crystal & functional & remark & result \\
\hline
junction between KNbO$_{3}$ and SrTiO$_{3}$, (001) orientation, at the in-plane lattice constant of SrTiO$_{3}$ & a dielectric-dependent hybrid with spin–orbit coupling & this method failed a lab check: barrier for electrons & barrier height for electrons going from the first layer to the second layer 0.708 eV \\
ZnSiAs$_{2}$ (110)/SrAu$_{2}$O$_{4}$ (110) heterojunction & r2SCAN+rVV10 with HSE06 band edges & - & barrier height for holes going from the film to the substrate 1.60 eV; barrier height for electrons going from the substrate to the film 0.17 eV \\
single-layer PbI$_{2}$ in contact with Ca$_{2}$N & r2SCAN+rVV10 & the sheet didn't stay whole & energy per unit area to separate the interface into unrelaxed slabs 3.066 J/m2; interfacial separation d$_{int}$ 2.476 Å; work function Φ of the contact 3.589 eV; shift of the vacuum level caused by the 2D overlayer 1.466 eV \\
AlN (10$\bar{1}$0)/LaYO$_{3}$ (110) heterojunction & r2SCAN+rVV10 with HSE06 band edges & - & barrier height for holes going from the film to the substrate 0.60 eV; barrier height for electrons going from the substrate to the film -0.11 eV \\
ThN (100) deposited on SrGd$_{2}$O$_{4}$ (001) & r2SCAN+rVV10 with HSE06 band edges & this method failed a lab check: a barrier's change between two metals on one substrate; 4f levels left out & φ$_{Bn}$ 0.55 eV; φ$_{Bp}$ 4.54 eV \\
Zr3In on ZnO(0001) & r²SCAN & - & specific interfacial energy -5.54 J/m2 \\
crystalline W$_{3}$Ru/a-ZrO$_{2}$, interfacial oxygen 4.5 nm⁻² & r²SCAN & a learned potential made the glass; this method failed its lab check & effective work function 4.453 eV \\
Al on 3C-SiC(110) & r²SCAN & - & specific interfacial energy 1.85 J/m2 \\